Computed values

crystal	symmetry	case	observed	theory	calculated bandgap [eV]
Ga$_4$Ge$_3$O$_{12}$	P2/m	-	-	HSE	3.95
Pd$_4$BaGe$_{12}$	Im$\bar{3}$	-	-	GGA-PBEsol	0.00
Hf2Sn3O10	Pmn21	-	-	HSE	3.25
CaHf4Nb6Sn4C8	P2/m	-	-	r²SCAN	0.00
VHf$_7$Sr$_{16}$O$_{32}$	P2/m	-	-	PBE0	4.12
Ta$_5$Lu$_{17}$Pb$_2$O$_{42}$	P1	-	-	HSEsol	2.99
AgBaNaSiO$_4$	P$\bar{4}$2$_1$m	-	-	HSE	3.49
Sc$_2$GdRb$_3$O$_6$	C2/m	-	-	HSE	4.74
Nb$_3$Ta$_2$Te$_4$	C2/m	-	-	r²SCAN	0.00
YSbI6	R3	-	-	r2SCAN+rVV10	2.80
SnHf$_2$O$_6$	P4$_2$/mnm	-	-	HSE	4.71
NaLa$_{23}$V$_7$O$_{48}$P	Pm	-	-	HSE	2.57
In4SnSe2S6	Cm	-	-	HSE	0.84
ThB$_2$O$_5$	Pmn2$_1$	-	-	HSE	5.95
Nb3SbTe3Se2	Cm	-	-	rev-vdW-DF2	0.00
P4S10	P-1	-	-	HSE	3.41
AcAsSe	Pnma	-	-	HSE	1.03
Al$_5$Si$_4$C$_4$N$_5$	P3m1	-	-	HSE	1.36
Ca$_2$La$_2$NiO$_8$	C2/m	spin polarization neglected	-	r²SCAN	1.53
ilmenite-type NaNbO3	R-3	-	NaNbO3 (Pbcm): band gap = 3.4 eV (photoconductivity)	HSE	5.66
Ag2 Be1 S4 Si1	Pc	-	-	HSE	3.59
ScSrLiN$_2$	P2$_1$/c	-	-	HSE	3.20
Ti$_3$BO	Pnma	-	-	r²SCAN	0.00
Mg$_{12}$SbTe$_{10}$I	P$\bar{4}$m2	-	-	HSE	2.15